When TaVMoGa4 (I-4m2) is calculated with r2SCAN+SOC (remark: doubtful: the average over energy may be far from the value at the Fermi level itself, and can even change the other way), the density of states within about 0.2 eV of the Fermi level is 0.634 states/eV per atom.
We ran r2SCAN on α-B₂Mo (P6/mmm) (uniaxially strained by -0.5% along [11̄00]) and found that its lattice constant a is 3.005 Å, its lattice constant c is 3.334 Å, its density is 7.467 g/cm³, its mean distance to the nearest neighbour is 1.958 Å, its shortest distance from B to its first shell of neighbours is 1.734 Å and its longest distance from B to its first shell of neighbours is 1.739 Å. When unstrained B2Mo (AlB2 type, P6/mmm) is measured, a = 3.05, c = 3.113 Å. When unstrained B2Mo (hexagonal, P6/mmm) is measured, the density is 7.78 g/cm³ (theoretical density).
We ran HSE06 on Ga₃In₂P₅ (Cm) (uniaxially strained by +1.2% along [010]) and found that its volume is 22.5 Å³ per atom.
We ran PBEsol on NaMoTl2F6 (Fm-3m) and found that its shear modulus (Hill average) is 16.14 GPa, its Young's modulus (Hill average) is 43.60 GPa, its elastic constant C11 is 91.99 GPa, its elastic constant C12 is 26.87 GPa, its elastic constant C44 is 9.67 GPa and its largest spin moment on one atom is 2.421 μB.
When As₄BiGa₈P₂Sb (I4̄2m) is calculated with r2SCAN, the lattice constant a is 5.751 Å, the lattice constant c is 23.04 Å, the density is 5.449 g/cm³ and the mean distance to the nearest neighbour is 2.466 Å.
When Ni2Pd2In5Bi (P3m1) is calculated with r2SCAN, the volume is 19.6 Å³ per atom.
When AuIr₂Zr (P4/mmm) is calculated with PBEsol, the volume is 15.9 Å³ per atom.
We ran r2SCAN on stannite Cu₂GeS₄Zn (uniaxially strained by +2% along [001]) and found that its onset of strong absorption (10 per μm) is 1.893 eV, its reflectance at 589 nm is 26.62 %, its refractive index at 589 nm is 3.005, its extinction coefficient at 589 nm is 0.584, its refractive index at 193 nm is 2.502 and its extinction coefficient at 193 nm is 1.533. In experiments on unstrained Cu2GeS4Zn (phase not stated), the refractive index is 2.65 (at 886 nm, at photon energy 1.4 eV).
When Ni₃Te₄ (C2/m) is calculated with rMS-RPBEl, the density of states within about 0.2 eV of the Fermi level is 0.570 states/eV per atom.
We ran PBEsol+D3 on O₂SnZn (Pmmn) and found that its hole mass (harmonic mean over directions) is 0.682 m_e.
When Al₃CuNiPt (Pmm2) is calculated with r2SCAN, the formation energy is -0.30 eV per atom.
We ran LDA on Ga3Al5N7As (P3m1) and found that its calculated band gap is 0.00 eV.
When Fe₂K₆O₅ (Cm) (uniaxially strained by -0.8% along [001]) is calculated with PBEsol (remark: doubtful), the hole mass (harmonic mean over directions) is 7.139 m_e.
When Mg3Zn5S6Se2 (P3m1) is calculated with r2SCAN, the calculated band gap is 2.24 eV.
When a 2D form of Hf₃S₈Ti (in the Hf₃TiSe₈ lattice) is calculated with HISS, the ionization energy is 7.59 eV.
We ran rVV10 on BrLuO (Pmmn) and found that its calculated smallest direct gap is 4.021 eV.
We ran PBEsol+SOC on MnPtS₄ (C2/m) and found that its magnetic moment is 0.50 μB per atom.
We ran MS0 on MgPd₂Zn (Pm3̄m) (remark: doubtful: the k-mesh, or the interpolation on it, may be too coarse) and found that its density of states within about 0.4 eV of the Fermi level is 0.335 states/eV per atom.
When CoFe₂Pt₃ (P2/m) is calculated with PBEsol, the volume is 13.3 Å³ per atom.
We ran N12-SX on HfPt₂SSe₅ (P3m1) and found that its calculated band gap is 0.68 eV.
When Al₂Ga₃In₂P₇ (R3m) (uniaxially strained by +0.75% along [11̄00]) is calculated with MACE-MPA-0 (machine-learned potential), the volume is 22.5 Å³ per atom.
We ran AM05 on F₆TaTl (R3̄m) (remark: doubtful: it includes the strain energy of another functional's geometry) and found that its formation energy is -2.92 eV per atom.
We ran PET-OMat-S (machine-learned potential) on TeZr₂ (P6₃/mmc) and found that its shear modulus (Hill average) is 55.52 GPa, its Young's modulus (Hill average) is 137.1 GPa, its elastic constant C11 is 127.6 GPa, its elastic constant C12 is 48.63 GPa, its elastic constant C13 is 56.87 GPa and its elastic constant C33 is 221.9 GPa.
When CuEuFTe (P4/nmm) is calculated with vdW-DF2, the formation energy is -1.96 eV per atom.
When Fe₂Pt₅Zn (I4/mmm) (spins antiparallel between neighbouring (001) planes) is calculated with r2SCAN, the lattice constant a is 3.892 Å, the lattice constant c is 15.18 Å, the density is 16.64 g/cm³ and the mean distance to the nearest neighbour is 2.663 Å.
When AgBaGa₂Pb (Imm2) is calculated with r2SCAN, the formation energy is -0.38 eV per atom.
When GePb₂Te₄Zn (Cmmm) is calculated with PBEsol, the volume is 29.3 Å³ per atom.
We ran PBEsol on Os₄Pt₅ (I4/mmm) and found that its volume is 14.5 Å³ per atom.
We ran MACE-MPA-0 (machine-learned potential) on Al₃AuNb₂ (R3̄m) (remark: without LO-TO splitting) and found that its highest zone-center phonon is 490 cm⁻¹.
We ran PBEsol on CuInS₈W₂ (C2/c) and found that its density is 5.171 g/cm³, its mean distance to the nearest neighbour is 2.287 Å, its lattice constant a is 11.48 Å, its lattice constant b is 15.58 Å, its lattice constant c is 5.857 Å and its β of the conventional cell is 100.2 °.
When Mo₃SSe₇Ti (Cm) is calculated with r2SCAN+rVV10, the calculated band gap is 0.00 eV.
When BaFSbTe₂ (C2/m) is calculated with LDA (remark: doubtful: it includes the strain energy of another functional's geometry), the formation energy is -1.58 eV per atom.